Simulation summary

TiPt2S3Se3 (P3m1), -3% biaxial strain in the (0001) plane by r²SCAN+D3(BJ) -> density of states within about 0.2 eV of the Fermi energy 0.073 states/eV per atom, elastic strain energy 21.07 meV atom⁻¹, average in-plane stress (tensile positive) -5.451 GPa
HfTaIn4 (P4/mmm) by DFT (LDA) -> density of states within about 0.4 eV of the Fermi energy 0.509 states/eV per atom
Hf2S (P63/mmc), +0.75% biaxial strain in the (0001) plane by DFT (r2SCAN) (remark: without LO-TO splitting) -> maximum zone-center phonon frequency (no LO-TO splitting) 314 1/cm
tetragonal Ti3WCN3 (P4/mmm, No. 123) by DFT (r2SCAN) -> volumetric mass density 8.139 g cm⁻³, mean distance to the closest neighbouring atom 2.134 angstrom, a 4.270 angstrom, length of lattice vector c 4.268 angstrom, ⟨d⟩ from the W site to its 6 NNs 2.135 angstrom